First-principles data

hydroxylated (111)-oriented slab of bixbyite Y2O3 with 3.1 bridged OH groups per nm², surface Y atom (bonded to 5 O, and to C of the adsorbate; 1.3 Å below the adsorbate-free surface's top heavy atom) beside the adsorbed product of the step OH* + aniline → NHPh* + H2O, areal coverage of 0.52 per square nanometer | HSE06 ΔSCF on r²SCAN+rVV10 geometries (remark: its lab check passed, but had no case like this; the product may have lower forms; less sure for a transition metal in a compound) | XPS chemical shift of Y 3d5/2 from the substrate component 0.17 eV
α-cristobalite SiO2(101) with 4.9 single silanols per nm², Y atom (in Cl3H2HfO2Y; bonded to 2 O, and to 4 O of the surface) of the adsorbed product of the step Y-O-H* + HfCl4 → Y-O-HfCl3* + HCl (earlier: YCp3 binds at O-H and loses Cp as CpH, then H2O replaces the grafted group's Cp with OH, releasing CpH (twice)), coverage 0.61 per nm² | PBEsol ΔSCF on r²SCAN+rVV10 geometries (remark: not checked against measurements; one OH had gained or lost an atom beforehand, which the equation doesn't show; the product may have lower forms; less sure for a transition metal in a compound) | core-level Y 3d5/2 binding-energy shift (relative to Y bonded to 15 C in gaseous YCp3) 0.76 eV
gaseous tris(N,N'-diisopropylformamidinato)yttrium (Y(iPr-fmd)3), Y atom (bonded to 6 N and 3 C), isolated molecule | PBEsol ΔSCF on r²SCAN+rVV10 geometries (remark: its lab check passed, but lacked some of these elements; less sure for a transition metal in a compound) | core-level Y 3d5/2 binding-energy shift (relative to Y bonded to 15 C in gaseous YCp3) -0.52 eV